Calculated properties

[optB88-vdW//rev-vdW-DF2] the reaction CH2OH* → HCHO* + H* on Si-terminated CoSi2(111) (remark: not checked against measurements): reaction energy relative to isolated adsorbed species, without coadsorbate interactions = -0.38 eV
[binary-encounter-Bethe (BEB) theory on Hartree-Fock orbitals with an ωB97M-V threshold] gaseous YCl2, name: yttrium dichloride (remark: not checked against measurements; Hartree-Fock's electronic state may differ from DFT's): total electron ionization (EI) cross-section maximum = 11.1 Å², electron energy at the ionization cross section maximum = 64 eV
[r²SCAN+rVV10] polar orthorhombic HfO2 (space group 29) with cation-site Al at 12.5% and compensating O vacancies on 3.12% of the O sublattice, (001) thin film under -2% biaxial strain, one quasirandom Hf28Al4O62 supercell (remark: not checked against measurements; a more distorted form of the stress-free polar phase is lower): lattice constant a = 5.143 Å, cell parameter b = 4.874 Å, unit-cell parameter c = 5.082 Å
[RPBE//rev-vdW-DF2] reaction Al(N(CH3)2)I2* → AlI2* + N(CH3)2* on Al/Sc-terminated Al3Sc(111): E_TS − E_IS, with the adsorbed reactant as initial state = 0.70 eV, E_TS − E(gas-phase reactant) = -0.26 eV